Formula & Space group & System & Theory & Remark & Result \\
\hline
wurtzite GaN & P6$_{3}$mc, No. 186 & beryllium–aluminum complex (BeGa–AlGa) & HSE06 hybrid DFT & - & pairing energy (energy cost of separating the pair) for ($\mathrm{Al_{Ga}}$-$\mathrm{Be_{Ga}}$)$^{0}$ formed from $\mathrm{Al_{Ga}}^{0}$ + $\mathrm{Be_{Ga}}^{0}$ 0.00 eV; pairing energy (energy cost of separating the pair) for ($\mathrm{Al_{Ga}}$-$\mathrm{Be_{Ga}}$)$^{-}$ formed from $\mathrm{Al_{Ga}}^{0}$ + $\mathrm{Be_{Ga}}^{-}$ -0.02 eV \\
m-ZrO$_{2}$ & - & hafnium–gallium complex (HfZr–GaZr) & HSE06 hybrid DFT & the host may rearrange around Ga_Zr–Hf_Zr(+1); the host may rearrange around Ga_Zr(+1) & pairing energy (energy cost of separating the pair) for ($\mathrm{Ga_{Zr}}$-$\mathrm{Hf_{Zr}}$)$^{+}$ formed from $\mathrm{Ga_{Zr}}^{+}$ + $\mathrm{Hf_{Zr}}^{0}$ -0.01 eV \\
ferroelectric orthorhombic HfO$_{2}$ & - & tantalum–strontium complex (TaHf–SrHf) & HSE06 hybrid DFT & some electrons of Sr_Hf–Ta_Hf(-5) may be the host's own; Sr_Hf–Ta_Hf(-5) may not be converged; some electrons of Ta_Hf(-3) may be the host's own & pairing energy (energy cost of separating the pair) for ($\mathrm{Sr_{Hf}}$-$\mathrm{Ta_{Hf}}$)$^{5-}$ formed from $\mathrm{Sr_{Hf}}^{2-}$ + $\mathrm{Ta_{Hf}}^{3-}$ -0.54 eV \\
diamond cubic Si & Fd-3m & Bi on Si's site next to Pt on Si's site & HSE06 hybrid DFT & - & pairing energy (energy cost of separating the pair) for Fermi energy at the valence band edge -0.33 eV; pairing energy (energy cost of separating the pair) for Fermi energy at mid-gap 0.18 eV; pairing energy (energy cost of separating the pair) for neutral pair from neutral constituents 0.71 eV \\
beta-Ga$_{2}$O$_{3}$ & C2/m, No. 12 & carbon–carbon complex (CO–CO) & r2SCAN meta-GGA & - & pairing energy (energy cost of separating the pair) for ($\mathrm{C_{O}}$-$\mathrm{C_{O}}$)$^{+}$ formed from $\mathrm{C_{O}}^{0}$ + $\mathrm{C_{O}}^{+}$ 3.32 eV; pairing energy (energy cost of separating the pair) for ($\mathrm{C_{O}}$-$\mathrm{C_{O}}$)$^{-}$ formed from $\mathrm{C_{O}}^{-}$ + $\mathrm{C_{O}}^{0}$ 2.90 eV; pairing energy (energy cost of separating the pair) for ($\mathrm{C_{O}}$-$\mathrm{C_{O}}$)$^{2-}$ formed from $\mathrm{C_{O}}^{-}$ + $\mathrm{C_{O}}^{-}$ 2.81 eV \\
HfZrO$_{4}$ & Pc, No. 7 & magnesium–gallium complex (MgHf–GaHf), an ordered alloy & r2SCAN meta-GGA & the host may rearrange around Ga_Hf–Mg_Hf(-1); the host may rearrange around Mg_Hf(0) & pairing energy (energy cost of separating the pair) for ($\mathrm{Ga_{Hf}}$-$\mathrm{Mg_{Hf}}$)$^{-}$ formed from $\mathrm{Ga_{Hf}}^{-}$ + $\mathrm{Mg_{Hf}}^{0}$ 0.68 eV \\
zinc-blende GaAs & F-43m & As on Ga's site next to a vacancy of Ga & HSE06 hybrid DFT & As_Ga–v_Ga can rearrange into a lower defect; v_Ga can rearrange into a lower defect & pairing energy (energy cost of separating the pair) for Fermi energy at mid-gap 1.59 eV; pairing energy (energy cost of separating the pair) for Fermi energy at the conduction band edge 0.52 eV; pairing energy (energy cost of separating the pair) for neutral pair from neutral constituents 1.99 eV \\
4H-SiC & - & carbon–sulfur complex ($\mathrm{C_{i}}$–$\mathrm{S_{C}}$) & HSE06 hybrid DFT & S_C–C_i(+3) is lower with its parts further apart; the host may rearrange around S_C–C_i(+3) & pairing energy (energy cost of separating the pair) for ($\mathrm{S_{C}}$-$\mathrm{C_{i}}$)$^{3+}$ formed from $\mathrm{S_{C}}^{2+}$ + $\mathrm{C_{i}}^{+}$ -1.70 eV \\
InGaZnO$_{4}$ & P2/m, No. 10 & silicon–silicon complex (SiGa–SiGa), an ordered alloy & r2SCAN meta-GGA & - & pairing energy (energy cost of separating the pair) for ($\mathrm{Si_{Ga}}$-$\mathrm{Si_{Ga}}$)$^{2+}$ formed from $\mathrm{Si_{Ga}}^{+}$ + $\mathrm{Si_{Ga}}^{+}$ 0.10 eV \\
quartz (SiO$_{2}$) & P3$_{2}$21, No. 154 & arsenic–arsenic complex (AsSi–AsSi) & HSE06 hybrid DFT & the host may rearrange around As_Si–As_Si(-2) & pairing energy (energy cost of separating the pair) for Fermi energy at the conduction band edge 0.53 eV \\
α-Al$_{2}$O$_{3}$ & R$\bar{3}$c, No. 167 & silicon–carbon complex (SiAl–CO) & PBE0 & - & pairing energy (energy cost of separating the pair) for ($\mathrm{C_{O}}$-$\mathrm{Si_{Al}}$)$^{3+}$ formed from $\mathrm{C_{O}}^{2+}$ + $\mathrm{Si_{Al}}^{+}$ -0.13 eV; pairing energy (energy cost of separating the pair) for ($\mathrm{C_{O}}$-$\mathrm{Si_{Al}}$)$^{2+}$ formed from $\mathrm{C_{O}}^{+}$ + $\mathrm{Si_{Al}}^{+}$ 0.45 eV; pairing energy (energy cost of separating the pair) for ($\mathrm{C_{O}}$-$\mathrm{Si_{Al}}$)$^{+}$ formed from $\mathrm{C_{O}}^{0}$ + $\mathrm{Si_{Al}}^{+}$ 0.81 eV; pairing energy (energy cost of separating the pair) for ($\mathrm{C_{O}}$-$\mathrm{Si_{Al}}$)$^{0}$ formed from $\mathrm{C_{O}}^{-}$ + $\mathrm{Si_{Al}}^{+}$ 1.47 eV; pairing energy (energy cost of separating the pair) for ($\mathrm{C_{O}}$-$\mathrm{Si_{Al}}$)$^{-}$ formed from $\mathrm{C_{O}}^{2-}$ + $\mathrm{Si_{Al}}^{+}$ 2.09 eV; pairing energy (energy cost of separating the pair) for ($\mathrm{C_{O}}$-$\mathrm{Si_{Al}}$)$^{3-}$ formed from $\mathrm{C_{O}}^{2-}$ + $\mathrm{Si_{Al}}^{-}$ 1.06 eV \\
hexagonal La$_{2}$O$_{3}$ & - & zirconium–germanium complex (ZrLa–GeLa) & HSE06 hybrid DFT & the host may rearrange around Ge_La–Zr_La(+3) & pairing energy (energy cost of separating the pair) for ($\mathrm{Ge_{La}}$-$\mathrm{Zr_{La}}$)$^{3+}$ formed from $\mathrm{Ge_{La}}^{+}$ + $\mathrm{Zr_{La}}^{+}$ + h⁺ 0.42 eV \\